Simulation summary

Within B3LYP-D4/C-PCM, the transition structure of the aqueous acid hydrolysis (H3O⁺) of Cd-Te in the Cd(OH)(H2O)2-TeH model cluster of CdTe (3 further explicit waters, etchant at 1 mol/L, hydrolysis; at this point: Cd-O forms and Cd-Te breaks) is found to have a Cd-Te distance (bond to the leaving group) of 3.608 Å, a magnitude of the imaginary frequency of 58 cm-1, a Cd-O distance (forming bond) of 2.390 Å and an angle between the forming bond and the bond to the leaving group of 67 degrees.